Si-N cleavage TS with H2F3⁻ in water, Si(CH3)3-NHSiH3 cluster model of SiCN, 3 further explicit waters, etchant at 1 mol/L, direct path with no adduct; at this point: Si-F forms, Si-N breaks and H transfer by ωB97M-V/SMD//B3LYP-D4 -> Wiberg bond index of the Si–N bond to the leaving group 0.54, central Si atomic charge (IAO) 1.48 e, leaving N atom charge (IAO) -0.94 e, forming-bond Si–F Wiberg index 0.09
the first intermediate in the aqueous cleavage of the Si-N bond of Si(CH3)(NH2)2-NHSiH3 (a cluster model of SiCN) by H2PO4⁻, 3 further explicit waters, etchant at 1 mol/L, associative path; at this point: adduct by ωB97M-V/SMD//B3LYP-D4 -> Wiberg bond index of the Si–N bond to the leaving group 0.77, central Si atomic charge (IAO) 1.66 e, leaving N atom charge (IAO) -1.17 e, Wiberg bond order of the new Si–O bond 0.51
third transition state for Si–N bond cleavage by aqueous HF2⁻ in the silicon nitride cluster model Si(NH2)2(OH)-NHSiH3, 4 further explicit waters, etchant at 1 mol/L, associative path; at this point: H transfer by ωB97M-V/SMD//B3LYP-D4 -> Wiberg bond index of the Si–N bond to the leaving group 0.43, central Si atomic charge (IAO) 1.82 e, leaving N atom charge (IAO) -0.97 e
third intermediate, HF(aq) cleavage of Si-N in SiF3-N(CH3)SiH3 (cluster model of SiCN), 3 further explicit waters, etchant at 1 mol/L, associative path; at this point: adduct by ωB97M-V/SMD//B3LYP-D4 -> Wiberg bond index of the Si–N bond to the leaving group 0.43, central Si atomic charge (IAO) 1.97 e, leaving N atom charge (IAO) -0.78 e, Wiberg bond order of the new Si–O bond 0.41
third transition structure of aqueous H3PO4 cleaving the Si-N bond of Si(CH3)(NH2)2-NHSiH3 (SiCN cluster model) with H3O⁺ present, 3 further explicit waters, etchant at 1 mol/L, its parts already together, associative path; at this point: Si-N breaks by ωB97M-V/SMD//B3LYP-D4 -> Wiberg bond index of the Si–N bond to the leaving group 0.05, central Si atomic charge (IAO) 1.78 e, leaving N atom charge (IAO) -1.03 e
intermediate for Si-N bond breaking in aqueous HF etching of SiCN (cluster model Si(OH)3-N(CH3)SiH3), 3 further explicit waters, etchant at 1 mol/L, associative path; at this point: adduct by ωB97M-V/SMD//B3LYP-D4 -> Wiberg bond index of the Si–N bond to the leaving group 0.42, central Si atomic charge (IAO) 1.90 e, leaving N atom charge (IAO) -0.79 e, Wiberg bond order of the new Si–F bond 0.52
second reaction intermediate for cleaving the Si–N bond of Si(OH)3–NHSiH3 (a cluster representing silicon nitride) with F⁻ in water, 4 further explicit waters, etchant at 1 mol/L, associative path; at this point: adduct by ωB97M-V/SMD//B3LYP-D4 -> Wiberg bond index of the Si–N bond to the leaving group 0.40, central Si atomic charge (IAO) 1.89 e, leaving N atom charge (IAO) -0.94 e, Wiberg bond order of the new Si–F bond 0.50
the first intermediate in the aqueous cleavage of the Si-N bond of SiF3-N(SiH3)2 (a cluster model of silicon nitride) by HF, 1 further explicit water, etchant at 1 mol/L, associative path; at this point: adduct by ωB97M-V/SMD//B3LYP-D4 -> Wiberg bond index of the Si–N bond to the leaving group 0.75, central Si atomic charge (IAO) 2.00 e, leaving N atom charge (IAO) -1.34 e
first intermediate in the aqueous cleavage of the Si-N bond of Si(OSiH3)(NH2)2-NHSiH3 (a cluster model of silicon oxynitride) by HF with H3PO4, 3 further explicit waters, etchant at 1 mol/L, its parts already together, associative path; at this point: adduct by ωB97M-V/SMD//B3LYP-D4 -> Wiberg bond index of the Si–N bond to the leaving group 0.73, central Si atomic charge (IAO) 1.81 e, leaving N atom charge (IAO) -1.15 e, Wiberg bond order of the new Si–F bond 0.48
the first transition state in the aqueous cleavage of the Si-N bond of SiF3-NHSiH3 (a cluster model of silicon nitride) by OH⁻, 6 further explicit waters, etchant at 1 mol/L, associative path; at this point: Si-O forms and H transfer by ωB97M-V/SMD//B3LYP-D4 -> Wiberg bond index of the Si–N bond to the leaving group 0.84, central Si atomic charge (IAO) 2.06 e, leaving N atom charge (IAO) -1.21 e, forming-bond Si–O Wiberg index 0.05
third transition state in the aqueous cleavage of the Si-N bond of Si(OSiH3)2(NH2)-NHSiH3 (a cluster model of silicon oxynitride) by HF with HCl, 3 further explicit waters, etchant at 1 mol/L, its parts already together, associative path; at this point: Si-O forms by ωB97M-V/SMD//B3LYP-D4 -> Wiberg bond index of the Si–N bond to the leaving group 0.49, central Si atomic charge (IAO) 1.89 e, leaving N atom charge (IAO) -0.93 e, forming-bond Si–O Wiberg index 0.07
second transition state for Si–N bond breaking in aqueous silicon nitride etching by H2O with the aid of NH3 (cluster model Si(NH2)F2-N(SiH3)2), 3 further explicit waters, etchant at 1 mol/L, associative path; at this point: 2 H transfers by ωB97M-V/SMD//B3LYP-D4 -> Wiberg bond index of the Si–N bond to the leaving group 0.68, central Si atomic charge (IAO) 1.86 e, leaving N atom charge (IAO) -1.33 e
initial TS of Si-N bond breaking in Si(NH2)2(OH)-N(SiH3)2 (silicon nitride cluster model) by HF2⁻ in the presence of NH4⁺ in aqueous solution, 3 further explicit waters, etchant at 1 mol/L, its parts already together, associative path; at this point: Si-F forms by ωB97M-V/SMD//B3LYP-D4 -> Wiberg bond index of the Si–N bond to the leaving group 0.75, central Si atomic charge (IAO) 1.78 e, leaving N atom charge (IAO) -1.33 e, forming-bond Si–F Wiberg index 0.11
fifth intermediate in the aqueous cleavage of the Si-N bond of Si(NH2)2-NH in the ring Si(NH2)2NH(SiH2NH)3 (a cluster model of silicon nitride) by water (helped by H3PO4), 3 further explicit waters, etchant at 1 mol/L, associative path; at this point: adduct by ωB97M-V/SMD//B3LYP-D4 -> Wiberg bond index of the Si–N bond to the leaving group 0.71, central Si atomic charge (IAO) 1.73 e, leaving N atom charge (IAO) -1.18 e, Wiberg bond order of the new Si–O bond 0.74
first intermediate of hydrolytic Si-N bond scission in SiF3-NHSiH3, a cluster representing silicon nitride, in water, 1 further explicit water, in pure water, associative path; at this point: adduct by ωB97M-V/SMD//B3LYP-D4 -> Wiberg bond index of the Si–N bond to the leaving group 0.81, central Si atomic charge (IAO) 1.99 e, leaving N atom charge (IAO) -1.20 e, Wiberg bond order of the new Si–O bond 0.39
first transition state in the aqueous cleavage of the Si-N bond of Si(OSi(OH)3)(OH)2-NHSiH3 (a cluster model of nitride with silica on it) by OH⁻ with N(CH3)4⁺, 3 further explicit waters, etchant at 1 mol/L, its parts already together, associative path; at this point: Si-O forms and H transfer by ωB97M-V/SMD//B3LYP-D4 -> Wiberg bond index of the Si–N bond to the leaving group 0.76, central Si atomic charge (IAO) 1.82 e, leaving N atom charge (IAO) -1.18 e, forming-bond Si–O Wiberg index 0.34
third intermediate in the aqueous cleavage of the Si-N bond of Si(NH2)3-NHSiF3 (a cluster model of silicon nitride) by HF with H3O⁺, 3 further explicit waters, etchant at 1 mol/L, its parts already together, associative path; at this point: adduct by ωB97M-V/SMD//B3LYP-D4 -> Wiberg bond index of the Si–N bond to the leaving group 0.62
first transition state in the aqueous cleavage of the Si-N bond of Si(NHSiH3)2(NH2)-NH2 (a cluster model of silicon nitride) by F⁻ with NH4⁺, 3 further explicit waters, etchant at 1 mol/L, its parts already together, associative path; at this point: Si-F forms by ωB97M-V/SMD//B3LYP-D4 -> Wiberg bond index of the Si–N bond to the leaving group 0.83, central Si atomic charge (IAO) 1.75 e, leaving N atom charge (IAO) -1.00 e, forming-bond Si–F Wiberg index 0.15
TS2 for Si–N bond cleavage in Si(CH2SiH3)(OH)2-NHSiH3 (SiCN cluster model) by aqueous H2F3⁻, 3 further explicit waters, etchant at 1 mol/L, associative path; at this point: Si-N breaks by ωB97M-V/SMD//B3LYP-D4 -> Wiberg bond index of the Si–N bond to the leaving group 0.20, central Si atomic charge (IAO) 1.84 e, leaving N atom charge (IAO) -0.97 e
second activated complex formed as water breaks the Si–N bond of SiF3-N(CH3)2 (a cluster mimicking SiCN) with the help of H3PO4 in an aqueous medium, 3 further explicit waters, etchant at 1 mol/L, associative path; at this point: Si-O forms by ωB97M-V/SMD//B3LYP-D4 -> Wiberg bond index of the Si–N bond to the leaving group 0.47, central Si atomic charge (IAO) 1.99 e, leaving N atom charge (IAO) -0.49 e, forming-bond Si–O Wiberg index 0.05
third intermediate in the aqueous cleavage of the Si-N bond of Si(NHSiH3)2F-NHSiH3 (a cluster model of silicon nitride) by water (helped by acetic acid), 3 further explicit waters, etchant at 1 mol/L, associative path; at this point: adduct by ωB97M-V/SMD//B3LYP-D4 -> Wiberg bond index of the Si–N bond to the leaving group 0.41, central Si atomic charge (IAO) 1.78 e, leaving N atom charge (IAO) -0.94 e, Wiberg bond order of the new Si–O bond 0.67